Relaxed structures from a DFT study of these cases:
- MoO2Br2 adsorbed on a full inhibitor layer of aniline (bound by aniline → C6H6N* + ½ H2; 2.7 per nm²) on bare W(110)
- the reaction MoO2Br2 → MoO2Br* + Br* at a full inhibitor layer of aniline (bound by aniline → C6H6N* + ½ H2; 2.7 per nm²) on bare W(110)
- MoO2Br2 adsorbed on a full inhibitor layer of aniline (bound by aniline → C6H6N* + ½ H2; 2.7 per nm²), less one molecule per cell, on bare W(110)
- the reaction MoO2Br2 → MoO2Br* + Br* at a full inhibitor layer of aniline (bound by aniline → C6H6N* + ½ H2; 2.7 per nm²), less one molecule per cell, on bare W(110)

They can include metastable forms and reference structures, such as a clean host or a free molecule. Learned potentials proposed many of the starting structures, and made any amorphous part.

A slab (Br2C24H24MoN4O2W84), relaxed in r2SCAN+rVV10 with the first 42 atoms held:
141
Lattice="12.9382 0 0 -5.9863 11.47 0 0 0 27.5" pbc="T T F"
W 3.862 0.273 6
W 11.586 0.819 6
W 6.373 1.365 6
W 1.159 1.912 6
W 8.883 2.458 6
W 3.669 3.004 6
W -1.545 3.55 6
W 6.179 4.096 6
W 0.965 4.643 6
W 8.69 5.189 6
W 3.476 5.735 6
W -1.738 6.281 6
W 5.986 6.827 6
W 0.772 7.374 6
W 8.497 7.92 6
W 3.283 8.466 6
W -1.931 9.012 6
W 5.793 9.558 6
W 0.579 10.104 6
W -4.635 10.651 6
W 3.09 11.197 6
W 0 0 8.235
W 7.724 0.546 8.235
W 2.51 1.092 8.235
W 10.235 1.639 8.235
W 5.021 2.185 8.235
W -0.193 2.731 8.235
W 7.531 3.277 8.235
W 2.317 3.823 8.235
W 10.042 4.37 8.235
W 4.828 4.916 8.235
W -0.386 5.462 8.235
W 7.338 6.008 8.235
W 2.124 6.554 8.235
W -3.09 7.101 8.235
W 4.635 7.647 8.235
W -0.579 8.193 8.235
W 7.145 8.739 8.235
W 1.931 9.285 8.235
W -3.283 9.832 8.235
W 4.441 10.378 8.235
W -0.772 10.924 8.235
W 3.872 0.269 10.444
W 0.766 7.401 10.422
W 3.288 8.449 10.441
W 0.585 10.105 10.424
W 3.12 11.178 10.425
W 11.587 0.829 10.462
W 6.359 1.377 10.474
W 1.154 1.905 10.531
W 8.885 2.459 10.507
W 3.647 3.004 10.487
W -1.544 3.536 10.455
W 6.205 4.081 10.459
W 0.967 4.634 10.497
W 8.68 5.193 10.473
W 3.461 5.736 10.482
W -1.749 6.288 10.458
W 5.992 6.81 10.474
W 8.488 7.914 10.492
W -1.937 9.012 10.48
W 5.806 9.553 10.508
W -4.629 10.645 10.502
W 7.814 0.48 12.589
W 10.028 4.413 12.627
W 4.873 4.837 12.638
W -0.39 5.569 12.562
W 2.061 6.553 12.645
W -0.591 8.238 12.606
W -3.289 9.818 12.637
W 4.406 10.42 12.582
W 2.636 1.05 12.706
W 10.179 1.663 12.689
W 5.042 2.146 12.673
W -0.218 2.746 12.711
W 7.326 6.022 12.724
W 4.606 7.623 12.694
W 7.092 8.724 12.681
W 1.926 9.244 12.657
W -0.695 10.929 12.701
W 12.812 0.051 12.804
W 7.526 3.236 12.812
W 2.288 3.872 12.84
W -3.078 7.11 12.804
O -1.183 4.286 13.886
O 9.355 3.119 14.047
N 6.257 2.124 14.408
N 1.086 2.998 14.431
N 2.53 5.538 14.407
C 6.592 0.723 14.574
C 3.892 5.964 14.577
C -5.039 10.278 14.595
C -3.678 10.935 14.61
C 1.091 1.604 14.688
C 6.234 5.239 14.697
C 0.039 9.789 14.75
C 2.419 10.508 14.703
C 8.005 0.447 14.755
C 2.355 0.924 14.84
C 4.825 4.877 14.783
H -0.512 6.606 14.845
C 6.666 6.629 14.831
C 1.466 9.435 14.842
N -3.143 7.197 14.931
C 4.248 7.328 14.898
C 5.633 7.669 14.872
C -0.406 11.174 14.852
C -0.158 0.964 14.985
H 7.9 9.249 14.969
C 6.733 11.032 15.028
H 3.44 10.313 15.053
H 0.577 3.523 15.152
H 6.91 4.539 15.181
Mo 10.23 5.064 15.159
H -0.639 9.057 15.19
H -2.912 10.379 15.161
H 8.615 1.172 15.285
H 11.954 1.572 15.334
H 6.063 2.61 15.283
H 1.977 5.502 15.258
H 8.874 7.465 15.264
H 3.517 7.997 15.327
H 4.498 4.042 15.396
H 5.897 8.593 15.371
H 3.081 1.357 15.52
H 1.709 8.583 15.468
H 5.886 10.533 15.481
H -1.27 11.433 15.452
H 7.436 6.738 15.591
C -0.981 6.623 15.84
C -2.261 7.208 16.009
Br -1.46 3.489 16.801
H 0.845 6.093 16.874
Br 8.489 4.954 17.004
C -0.139 6.534 16.978
C -2.651 7.717 17.274
H -3.636 8.16 17.38
C -0.531 7.022 18.194
C -1.794 7.638 18.336
H 0.131 6.953 19.047
H -2.091 8.039 19.297

A slab (Br2C24H24MoN4O2W84), relaxed in r2SCAN+rVV10 with the first 42 atoms held:
141
Lattice="12.9382 0 0 -5.9863 11.47 0 0 0 27.5" pbc="T T F"
W 3.862 0.273 6
W 11.586 0.819 6
W 6.373 1.365 6
W 1.159 1.912 6
W 8.883 2.458 6
W 3.669 3.004 6
W -1.545 3.55 6
W 6.179 4.096 6
W 0.965 4.643 6
W 8.69 5.189 6
W 3.476 5.735 6
W -1.738 6.281 6
W 5.986 6.827 6
W 0.772 7.374 6
W 8.497 7.92 6
W 3.283 8.466 6
W -1.931 9.012 6
W 5.793 9.558 6
W 0.579 10.104 6
W -4.635 10.651 6
W 3.09 11.197 6
W 0 0 8.235
W 7.724 0.546 8.235
W 2.51 1.092 8.235
W 10.235 1.639 8.235
W 5.021 2.185 8.235
W -0.193 2.731 8.235
W 7.531 3.277 8.235
W 2.317 3.823 8.235
W 10.042 4.37 8.235
W 4.828 4.916 8.235
W -0.386 5.462 8.235
W 7.338 6.008 8.235
W 2.124 6.554 8.235
W -3.09 7.101 8.235
W 4.635 7.647 8.235
W -0.579 8.193 8.235
W 7.145 8.739 8.235
W 1.931 9.285 8.235
W -3.283 9.832 8.235
W 4.441 10.378 8.235
W -0.772 10.924 8.235
W 11.598 0.835 10.445
W -1.534 3.549 10.437
W 0.754 7.396 10.423
W 3.276 8.456 10.433
W 0.582 10.113 10.428
W 3.097 11.18 10.432
W 3.877 0.287 10.455
W 6.374 1.381 10.504
W 1.167 1.917 10.531
W 8.896 2.448 10.466
W 3.669 3.011 10.523
W 6.198 4.069 10.46
W 0.974 4.641 10.491
W 8.699 5.17 10.472
W 3.463 5.735 10.49
W -1.753 6.281 10.464
W 5.995 6.823 10.468
W 8.493 7.926 10.483
W -1.948 9.016 10.472
W 5.801 9.564 10.505
W -4.632 10.647 10.509
W 10.272 1.687 12.549
W 10.04 4.373 12.645
W -0.388 5.504 12.566
W 7.293 6.042 12.587
W 2.05 6.558 12.648
W -0.63 8.192 12.592
W 1.9 9.259 12.637
W -3.311 9.782 12.63
W 4.386 10.437 12.579
W 7.796 0.532 12.693
W 2.613 1.057 12.711
W -0.15 2.765 12.682
W 4.893 4.862 12.687
W -3.042 7.094 12.718
W 4.543 7.691 12.655
W -0.749 10.901 12.666
W 5.095 2.161 12.791
W 7.064 8.709 12.777
W 6.784 11.467 12.811
W 7.613 3.256 12.863
W 2.319 3.908 12.862
N 2.641 5.615 14.414
N 9.925 5.653 14.446
N 1.027 3.17 14.455
C 3.981 6.142 14.54
C 0.002 9.503 14.532
C 6.384 5.686 14.596
C -5.253 10.43 14.642
C -3.89 11.053 14.566
C 6.213 0.488 14.736
C 0.976 1.775 14.67
C 6.718 7.131 14.677
C 2.241 10.487 14.749
C 7.661 0.357 14.83
C 2.219 1.034 14.817
O 7.604 3.191 14.78
C 5.028 5.173 14.798
C 4.23 7.532 14.842
C 5.573 8.028 14.807
C 1.434 9.298 14.786
C -0.619 10.795 14.815
H 9.021 5.425 14.853
H -0.644 8.668 14.852
C -0.298 1.176 14.95
N 5.551 1.742 14.974
H -0.651 6.854 15.049
H 7.704 9.415 15.039
C 6.546 11.239 15.043
H 7.131 5.093 15.091
H 3.263 10.415 15.129
H -3.136 10.452 15.083
H 11.811 1.81 15.249
H 0.623 3.734 15.201
H 8.244 1.102 15.339
H 2.131 5.515 15.289
H 7.556 7.319 15.347
H 3.463 8.135 15.3
H 5.718 8.961 15.331
H 4.632 1.529 15.355
C -2.05 5.278 15.426
H 1.709 8.469 15.429
H 4.79 4.422 15.548
H 5.671 10.805 15.507
H -1.486 10.858 15.461
H 2.872 1.4 15.609
C -0.852 5.966 15.632
H 9.685 3.63 16.097
C 10.612 4.171 16.248
Mo 6.648 2.881 16.428
C 0.031 5.575 16.643
H 0.918 6.171 16.836
C -1.442 3.782 17.239
O 7.497 1.782 17.34
C -0.251 4.481 17.448
Br 4.379 2.97 17.581
Br 7.349 4.99 17.636
H 11.246 2.937 17.869
H 0.43 4.191 18.238

A slab (Br2C24H24MoN4O2W84), relaxed in r2SCAN+rVV10 with the first 42 atoms held:
141
Lattice="12.9382 0 0 -5.9863 11.47 0 0 0 27.5" pbc="T T F"
W 3.862 0.273 6
W 11.586 0.819 6
W 6.373 1.365 6
W 1.159 1.912 6
W 8.883 2.458 6
W 3.669 3.004 6
W -1.545 3.55 6
W 6.179 4.096 6
W 0.965 4.643 6
W 8.69 5.189 6
W 3.476 5.735 6
W -1.738 6.281 6
W 5.986 6.827 6
W 0.772 7.374 6
W 8.497 7.92 6
W 3.283 8.466 6
W -1.931 9.012 6
W 5.793 9.558 6
W 0.579 10.104 6
W -4.635 10.651 6
W 3.09 11.197 6
W 0 0 8.235
W 7.724 0.546 8.235
W 2.51 1.092 8.235
W 10.235 1.639 8.235
W 5.021 2.185 8.235
W -0.193 2.731 8.235
W 7.531 3.277 8.235
W 2.317 3.823 8.235
W 10.042 4.37 8.235
W 4.828 4.916 8.235
W -0.386 5.462 8.235
W 7.338 6.008 8.235
W 2.124 6.554 8.235
W -3.09 7.101 8.235
W 4.635 7.647 8.235
W -0.579 8.193 8.235
W 7.145 8.739 8.235
W 1.931 9.285 8.235
W -3.283 9.832 8.235
W 4.441 10.378 8.235
W -0.772 10.924 8.235
W 11.585 0.841 10.444
W -1.55 3.553 10.446
W 0.76 7.4 10.433
W 3.289 8.451 10.441
W 0.589 10.109 10.42
W 3.113 11.168 10.412
W 3.865 0.261 10.45
W 6.348 1.364 10.462
W 1.157 1.914 10.523
W 8.883 2.465 10.47
W 3.64 3.009 10.477
W 6.202 4.079 10.461
W 0.966 4.645 10.492
W 8.704 5.198 10.488
W 3.461 5.743 10.482
W -1.752 6.283 10.474
W 5.999 6.817 10.46
W 8.502 7.927 10.527
W -1.945 9.011 10.505
W 5.811 9.555 10.513
W -4.623 10.652 10.519
W 7.849 0.534 12.563
W 10.247 1.708 12.592
W 4.842 4.855 12.628
W -0.394 5.521 12.556
W -0.561 8.228 12.586
W 4.4 10.417 12.572
W 2.634 1.06 12.7
W 5.03 2.147 12.653
W -0.188 2.765 12.668
W 7.505 3.287 12.716
W 9.987 4.35 12.661
W 7.313 5.997 12.671
W 2.077 6.564 12.654
W 4.629 7.62 12.714
W 7.065 8.756 12.68
W 1.933 9.244 12.676
W -0.689 10.917 12.703
W 12.778 0.041 12.778
W -3.234 9.797 12.756
W 2.273 3.913 12.853
W -3.043 7.077 12.863
N 6.297 2.135 14.356
N 0.952 3.18 14.443
N 2.667 5.569 14.406
C 6.659 0.74 14.537
N 10.056 5.502 14.473
O -3.127 8.383 14.522
C 4.045 5.977 14.572
C -5.132 10.451 14.56
C 2.531 10.558 14.642
C -3.783 11.127 14.614
C 8.082 0.49 14.722
C 0.945 1.786 14.678
C 0.176 9.791 14.707
C 2.223 1.117 14.804
C 4.977 4.887 14.806
C 6.398 5.225 14.822
C 5.83 7.66 14.809
C 1.601 9.468 14.838
C -0.323 11.166 14.822
C 6.84 6.59 14.852
C 4.418 7.351 14.876
H 7.825 9.423 14.932
C -0.289 1.119 14.972
H 9.188 5.335 14.975
H -0.712 7.026 15.001
H 3.559 10.385 14.99
C 6.624 11.177 15.001
H -0.489 9.048 15.145
H 6.053 2.614 15.223
H 0.537 3.741 15.182
H 8.679 1.212 15.272
H 11.795 1.708 15.285
H 7.062 4.5 15.287
H 2.126 5.515 15.269
H 6.104 8.572 15.33
H -3.035 10.654 15.25
H 4.611 4.039 15.378
C -1.828 5.237 15.391
H 3.736 8.003 15.407
H 2.921 1.538 15.522
H 7.71 6.793 15.469
H 1.869 8.642 15.488
H 5.805 10.655 15.477
H -1.148 11.379 15.497
C -0.759 6.115 15.587
H 10.171 3.446 16.097
C -1.923 4.115 16.23
Mo -3.235 8.109 16.426
C 0.181 5.886 16.599
H 0.95 6.629 16.779
O 9.392 6.597 17.073
C -0.991 3.889 17.227
C 0.072 4.777 17.421
Br 7.977 9.41 17.631
Br -1.455 9.249 17.687
H -1.097 3.026 17.873
H 0.784 4.611 18.22

A slab (Br2C24H24MoN4O2W84, net moment 0.7 μB), relaxed in r2SCAN+rVV10 with the first 42 atoms held:
141
Lattice="12.9382 0 0 -5.9863 11.47 0 0 0 27.5" pbc="T T F"
W 3.862 0.273 6
W 11.586 0.819 6
W 6.373 1.365 6
W 1.159 1.912 6
W 8.883 2.458 6
W 3.669 3.004 6
W -1.545 3.55 6
W 6.179 4.096 6
W 0.965 4.643 6
W 8.69 5.189 6
W 3.476 5.735 6
W -1.738 6.281 6
W 5.986 6.827 6
W 0.772 7.374 6
W 8.497 7.92 6
W 3.283 8.466 6
W -1.931 9.012 6
W 5.793 9.558 6
W 0.579 10.104 6
W -4.635 10.651 6
W 3.09 11.197 6
W 0 0 8.235
W 7.724 0.546 8.235
W 2.51 1.092 8.235
W 10.235 1.639 8.235
W 5.021 2.185 8.235
W -0.193 2.731 8.235
W 7.531 3.277 8.235
W 2.317 3.823 8.235
W 10.042 4.37 8.235
W 4.828 4.916 8.235
W -0.386 5.462 8.235
W 7.338 6.008 8.235
W 2.124 6.554 8.235
W -3.09 7.101 8.235
W 4.635 7.647 8.235
W -0.579 8.193 8.235
W 7.145 8.739 8.235
W 1.931 9.285 8.235
W -3.283 9.832 8.235
W 4.441 10.378 8.235
W -0.772 10.924 8.235
W 11.598 0.836 10.444
W -1.533 3.549 10.437
W 0.754 7.396 10.423
W 3.275 8.456 10.434
W 0.583 10.114 10.427
W 3.097 11.181 10.43
W 3.878 0.287 10.454
W 6.376 1.384 10.504
W 1.168 1.917 10.53
W 8.895 2.448 10.469
W 3.669 3.012 10.523
W 6.2 4.07 10.464
W 0.975 4.641 10.491
W 8.697 5.167 10.475
W 3.464 5.735 10.49
W -1.753 6.28 10.463
W 5.995 6.824 10.467
W 8.494 7.926 10.482
W -1.947 9.016 10.471
W 5.801 9.565 10.505
W -4.632 10.647 10.508
W 10.271 1.69 12.55
W 10.04 4.373 12.641
W -0.385 5.504 12.566
W 7.293 6.042 12.585
W 2.051 6.558 12.648
W -0.629 8.191 12.591
W 1.898 9.258 12.64
W -3.31 9.782 12.63
W 4.386 10.438 12.577
W 7.798 0.538 12.686
W 2.612 1.056 12.708
W -0.148 2.765 12.681
W 4.893 4.865 12.687
W -3.042 7.095 12.715
W 4.543 7.692 12.654
W -0.749 10.901 12.663
W 5.101 2.16 12.784
W 7.065 8.711 12.775
W 6.784 11.469 12.811
W 7.615 3.257 12.902
W 2.321 3.91 12.862
N 2.648 5.617 14.415
N 9.922 5.648 14.443
N 1.028 3.172 14.455
C 3.987 6.146 14.541
C 0.017 9.501 14.529
C 6.393 5.697 14.601
C -5.252 10.432 14.641
C -3.888 11.054 14.565
C 6.211 0.484 14.733
C 0.977 1.777 14.67
C 6.723 7.141 14.676
C 2.25 10.502 14.735
C 7.66 0.369 14.824
C 2.221 1.036 14.815
O 7.605 3.22 14.815
C 5.038 5.181 14.799
C 4.234 7.538 14.84
C 5.576 8.036 14.803
H -0.624 8.661 14.848
C 1.449 9.306 14.786
C -0.614 10.788 14.813
H 9.018 5.418 14.85
C -0.296 1.178 14.952
N 5.54 1.734 14.97
H -0.657 6.851 15.037
H 7.706 9.417 15.039
C 6.548 11.242 15.044
H 7.139 5.107 15.101
H 3.273 10.436 15.113
H -3.134 10.455 15.083
H 0.621 3.736 15.199
H 8.237 1.113 15.344
H 4.618 1.515 15.342
H 11.814 1.813 15.25
H 2.138 5.516 15.29
H 7.563 7.335 15.342
H 3.467 8.14 15.299
H 5.719 8.971 15.324
C -2.053 5.275 15.423
H 1.727 8.488 15.441
H 4.8 4.428 15.546
H -1.481 10.844 15.46
H 5.674 10.808 15.508
H 2.871 1.4 15.611
C -0.857 5.967 15.626
H 9.689 3.625 16.097
C 10.614 4.169 16.247
Mo 6.611 2.854 16.453
C 0.029 5.581 16.637
H 0.914 6.182 16.825
C -1.438 3.787 17.239
O 7.423 1.736 17.378
C -0.249 4.491 17.446
Br 4.339 2.964 17.576
Br 7.347 4.953 17.645
H 11.255 2.941 17.871
H 0.432 4.204 18.237

A slab (Br2C24H24MoN4O2W84, net moment 1.6 μB), relaxed in r2SCAN+rVV10 with the first 42 atoms held:
141
Lattice="12.9382 0 0 -5.9863 11.47 0 0 0 27.5" pbc="T T F"
W 3.862 0.273 6
W 11.586 0.819 6
W 6.373 1.365 6
W 1.159 1.912 6
W 8.883 2.458 6
W 3.669 3.004 6
W -1.545 3.55 6
W 6.179 4.096 6
W 0.965 4.643 6
W 8.69 5.189 6
W 3.476 5.735 6
W -1.738 6.281 6
W 5.986 6.827 6
W 0.772 7.374 6
W 8.497 7.92 6
W 3.283 8.466 6
W -1.931 9.012 6
W 5.793 9.558 6
W 0.579 10.104 6
W -4.635 10.651 6
W 3.09 11.197 6
W 0 0 8.235
W 7.724 0.546 8.235
W 2.51 1.092 8.235
W 10.235 1.639 8.235
W 5.021 2.185 8.235
W -0.193 2.731 8.235
W 7.531 3.277 8.235
W 2.317 3.823 8.235
W 10.042 4.37 8.235
W 4.828 4.916 8.235
W -0.386 5.462 8.235
W 7.338 6.008 8.235
W 2.124 6.554 8.235
W -3.09 7.101 8.235
W 4.635 7.647 8.235
W -0.579 8.193 8.235
W 7.145 8.739 8.235
W 1.931 9.285 8.235
W -3.283 9.832 8.235
W 4.441 10.378 8.235
W -0.772 10.924 8.235
W 3.872 0.267 10.445
W -1.54 3.538 10.448
W 0.764 7.403 10.426
W 3.286 8.448 10.443
W 0.585 10.106 10.427
W 3.121 11.177 10.425
W 11.589 0.829 10.464
W 6.36 1.376 10.473
W 1.157 1.904 10.534
W 8.886 2.462 10.505
W 3.646 3.004 10.488
W 6.201 4.08 10.455
W 0.969 4.633 10.497
W 8.678 5.191 10.465
W 3.461 5.737 10.483
W -1.751 6.289 10.455
W 5.992 6.812 10.472
W 8.488 7.915 10.487
W -1.936 9.013 10.485
W 5.806 9.55 10.511
W -4.628 10.644 10.502
W 7.82 0.489 12.589
W 10.036 4.391 12.613
W 4.869 4.843 12.633
W -0.387 5.57 12.553
W -0.602 8.224 12.62
W -3.302 9.805 12.641
W 4.399 10.423 12.585
W 2.64 1.054 12.708
W 10.187 1.656 12.678
W 5.045 2.143 12.67
W -0.223 2.756 12.714
W 7.328 6.021 12.697
W 2.06 6.549 12.661
W 4.611 7.62 12.699
W 7.088 8.725 12.694
W 1.922 9.237 12.66
W -0.691 10.927 12.699
W 12.822 0.052 12.801
W 7.524 3.239 12.812
W 2.291 3.873 12.846
W -3.063 7.104 12.774
O -1.217 4.298 13.901
O 9.379 3.124 14.114
N 6.262 2.125 14.407
N 1.079 2.995 14.43
N 2.562 5.549 14.424
C 6.601 0.725 14.572
C 3.931 5.968 14.583
C -5.005 10.268 14.605
C -3.653 10.939 14.614
C 1.098 1.597 14.68
C 6.274 5.223 14.709
C 0.062 9.789 14.741
C 2.437 10.516 14.69
C 8.016 0.452 14.751
C 2.369 0.928 14.842
C 4.86 4.877 14.784
C 6.723 6.604 14.831
C 5.699 7.659 14.842
C 1.49 9.44 14.837
C -0.392 11.171 14.849
C 4.301 7.333 14.89
C -0.145 0.947 14.983
N -3.01 6.86 14.959
H 7.95 9.242 14.987
H 3.462 10.327 15.036
C 6.759 11.015 15.029
H 0.591 3.516 15.166
H 6.937 4.516 15.198
H -0.415 6.183 15.216
H 8.995 7.139 15.247
H -0.612 9.051 15.174
H -2.882 10.39 15.162
H 8.625 1.174 15.285
H 11.962 1.544 15.335
H 6.059 2.607 15.283
Mo 10.135 4.713 15.277
H 2.02 5.513 15.283
H 3.588 8.004 15.346
H 4.523 4.039 15.387
H 5.968 8.577 15.351
H 3.086 1.368 15.527
H 1.739 8.59 15.463
H 5.914 10.51 15.477
H -1.252 11.422 15.458
H 7.483 6.72 15.601
C -0.816 6.755 16.047
C -2.13 7.241 15.996
Br -1.383 3.381 16.942
C -2.591 8.054 17.044
H -3.616 8.411 17.024
C 0.002 7.066 17.131
Br 8.453 4.862 17.167
H 1.009 6.665 17.172
C -0.456 7.884 18.15
C -1.757 8.384 18.096
H -2.126 9.022 18.89
H 0.187 8.129 18.985

A slab (Br2C24H24MoN4O2W84), relaxed in r2SCAN+rVV10 with the first 42 atoms held:
141
Lattice="12.9382 0 0 -5.9863 11.47 0 0 0 27.5" pbc="T T F"
W 3.862 0.273 6
W 11.586 0.819 6
W 6.373 1.365 6
W 1.159 1.912 6
W 8.883 2.458 6
W 3.669 3.004 6
W -1.545 3.55 6
W 6.179 4.096 6
W 0.965 4.643 6
W 8.69 5.189 6
W 3.476 5.735 6
W -1.738 6.281 6
W 5.986 6.827 6
W 0.772 7.374 6
W 8.497 7.92 6
W 3.283 8.466 6
W -1.931 9.012 6
W 5.793 9.558 6
W 0.579 10.104 6
W -4.635 10.651 6
W 3.09 11.197 6
W 0 0 8.235
W 7.724 0.546 8.235
W 2.51 1.092 8.235
W 10.235 1.639 8.235
W 5.021 2.185 8.235
W -0.193 2.731 8.235
W 7.531 3.277 8.235
W 2.317 3.823 8.235
W 10.042 4.37 8.235
W 4.828 4.916 8.235
W -0.386 5.462 8.235
W 7.338 6.008 8.235
W 2.124 6.554 8.235
W -3.09 7.101 8.235
W 4.635 7.647 8.235
W -0.579 8.193 8.235
W 7.145 8.739 8.235
W 1.931 9.285 8.235
W -3.283 9.832 8.235
W 4.441 10.378 8.235
W -0.772 10.924 8.235
W 3.863 0.269 10.439
W 6.186 4.104 10.397
W 5.988 6.813 10.438
W 0.765 7.408 10.446
W 11.608 0.803 10.47
W 6.37 1.354 10.473
W 1.165 1.914 10.503
W 8.889 2.463 10.474
W 3.665 2.999 10.48
W -1.56 3.532 10.455
W 0.965 4.642 10.482
W 8.703 5.206 10.469
W 3.453 5.751 10.475
W -1.753 6.276 10.491
W 8.482 7.902 10.474
W 3.278 8.468 10.456
W -1.949 9.01 10.482
W 5.789 9.545 10.487
W 0.582 10.122 10.473
W -4.628 10.653 10.491
W 3.089 11.198 10.49
W 4.985 2.167 12.569
W -0.194 2.75 12.633
W 7.517 3.29 12.56
W 4.869 4.821 12.59
W -0.412 5.509 12.565
W 2.126 6.548 12.633
W 7.143 8.719 12.616
W -3.322 9.791 12.585
W 4.49 10.313 12.63
W 2.502 1.084 12.655
W 10.299 1.612 12.705
W 7.349 6.012 12.707
W 4.668 7.563 12.709
W -0.555 8.224 12.661
W 1.976 9.269 12.727
W -0.797 10.93 12.683
W 7.674 0.638 12.76
W 2.245 3.889 12.839
W 10.025 4.392 12.806
W -3.047 7.114 12.849
W -5.956 11.467 12.764
N 0.911 3.169 14.433
N 2.707 5.606 14.422
C 4.126 5.89 14.548
H 0.265 0.747 14.631
C 1.408 0.808 14.665
O 10.38 1.58 14.702
O 9.825 4.326 14.738
C 6.168 7.301 14.685
C 0.471 8.731 14.743
Mo 8.934 2.671 14.805
C 4.941 4.702 14.775
C 6.369 4.872 14.826
C 4.699 7.219 14.829
C -0.668 9.641 14.775
C 2.067 10.62 14.842
C 6.927 0.047 14.922
C 7.011 6.129 14.895
N -2.914 7.258 14.865
C 1.821 9.211 14.928
C -0.422 11.056 14.899
N 7.21 1.374 14.956
C 1.699 2.179 15.028
H -1.046 5.295 14.97
Br 5.599 10.475 15.015
H 6.356 1.909 15.112
H 0.676 3.905 15.091
H 0.299 7.72 15.104
H 6.599 8.223 15.076
H -3.671 7.839 15.214
H -1.591 9.269 15.195
H -4.159 10.224 15.229
H 3.008 11.006 15.213
H 4.494 3.857 15.287
H 6.916 4.041 15.262
H 2.179 5.663 15.294
H 4.826 0.187 15.414
H 7.944 6.19 15.443
H 2.528 8.584 15.449
H 4.215 7.908 15.51
C -3.917 11.262 15.457
C -1.088 5.933 15.854
C -2.094 6.913 15.929
C 2.518 2.465 16.146
H 2.653 3.502 16.436
C 2.863 0.105 16.532
C 3.076 1.453 16.892
H 0.487 4.9 16.888
C -0.253 5.694 16.938
H -2.656 10.786 17.109
C -2.246 7.591 17.151
H -3.044 8.324 17.241
Br 8.447 3.122 17.297
H 3.679 1.691 17.759
C -0.382 6.416 18.121
C -1.399 7.359 18.222
H 0.273 6.219 18.959
H -1.537 7.915 19.142

A slab (Br2C24H24MoN4O2W84), relaxed in r2SCAN+rVV10 with the first 42 atoms held:
141
Lattice="12.9382 0 0 -5.9863 11.47 0 0 0 27.5" pbc="T T F"
W 3.862 0.273 6
W 11.586 0.819 6
W 6.373 1.365 6
W 1.159 1.912 6
W 8.883 2.458 6
W 3.669 3.004 6
W -1.545 3.55 6
W 6.179 4.096 6
W 0.965 4.643 6
W 8.69 5.189 6
W 3.476 5.735 6
W -1.738 6.281 6
W 5.986 6.827 6
W 0.772 7.374 6
W 8.497 7.92 6
W 3.283 8.466 6
W -1.931 9.012 6
W 5.793 9.558 6
W 0.579 10.104 6
W -4.635 10.651 6
W 3.09 11.197 6
W 0 0 8.235
W 7.724 0.546 8.235
W 2.51 1.092 8.235
W 10.235 1.639 8.235
W 5.021 2.185 8.235
W -0.193 2.731 8.235
W 7.531 3.277 8.235
W 2.317 3.823 8.235
W 10.042 4.37 8.235
W 4.828 4.916 8.235
W -0.386 5.462 8.235
W 7.338 6.008 8.235
W 2.124 6.554 8.235
W -3.09 7.101 8.235
W 4.635 7.647 8.235
W -0.579 8.193 8.235
W 7.145 8.739 8.235
W 1.931 9.285 8.235
W -3.283 9.832 8.235
W 4.441 10.378 8.235
W -0.772 10.924 8.235
W 3.863 0.269 10.439
W 6.186 4.105 10.398
W 5.988 6.813 10.438
W 0.765 7.408 10.447
W 11.608 0.803 10.47
W 6.37 1.354 10.474
W 1.165 1.915 10.502
W 8.889 2.463 10.473
W 3.665 2.999 10.479
W -1.56 3.531 10.454
W 0.965 4.643 10.481
W 8.703 5.206 10.469
W 3.453 5.751 10.475
W -1.753 6.276 10.49
W 8.482 7.902 10.474
W 3.277 8.469 10.456
W -1.948 9.01 10.483
W 5.789 9.545 10.487
W 0.582 10.122 10.473
W -4.628 10.653 10.491
W 3.089 11.198 10.491
W 4.984 2.167 12.57
W -0.193 2.75 12.632
W 7.516 3.29 12.559
W 4.867 4.822 12.587
W -0.41 5.507 12.564
W 2.126 6.546 12.636
W 7.143 8.719 12.615
W -3.32 9.792 12.586
W 4.491 10.314 12.631
W 2.502 1.085 12.655
W 10.299 1.612 12.706
W 7.349 6.013 12.707
W 4.668 7.563 12.709
W -0.553 8.224 12.663
W 1.976 9.268 12.727
W -0.796 10.93 12.685
W 7.675 0.638 12.761
W 2.247 3.888 12.838
W 10.024 4.393 12.801
W -3.047 7.115 12.846
W -5.956 11.466 12.764
N 0.913 3.17 14.432
N 2.715 5.605 14.423
C 4.135 5.889 14.547
H 0.266 0.753 14.625
C 1.409 0.81 14.667
O 10.389 1.584 14.702
O 9.819 4.329 14.733
C 6.175 7.301 14.678
Mo 8.936 2.67 14.802
C 4.952 4.701 14.775
C 6.38 4.873 14.837
C 4.706 7.218 14.827
C 0.473 8.731 14.751
C -0.665 9.641 14.78
C 2.068 10.624 14.84
C 6.927 0.05 14.922
C 7.019 6.13 14.896
N -2.912 7.263 14.861
C 1.823 9.214 14.929
C -0.421 11.057 14.901
N 7.209 1.379 14.954
C 1.7 2.182 15.029
H -1.045 5.302 14.95
Br 5.601 10.475 15.014
H 6.353 1.912 15.108
H 0.681 3.911 15.085
H 0.303 7.722 15.115
H 6.608 8.225 15.065
H -3.664 7.851 15.21
H -1.588 9.269 15.201
H -4.171 10.227 15.244
H 3.009 11.01 15.212
H 4.505 3.856 15.286
H 6.927 4.046 15.28
H 2.19 5.658 15.298
H 4.826 0.187 15.416
H 7.955 6.198 15.437
H 2.535 8.591 15.449
H 4.225 7.903 15.515
C -3.922 11.264 15.465
C -1.108 5.911 15.854
C -2.107 6.897 15.931
C 2.522 2.469 16.144
H 2.658 3.506 16.431
C 2.86 0.109 16.537
C 3.081 1.457 16.89
H 0.422 4.826 16.899
C -0.31 5.627 16.952
H -2.662 10.789 17.117
C -2.279 7.548 17.165
Br 8.495 3.11 17.304
H -3.07 8.289 17.256
H 3.688 1.697 17.754
C -0.466 6.311 18.154
C -1.468 7.269 18.253
H 0.16 6.076 19.005
H -1.625 7.798 19.185
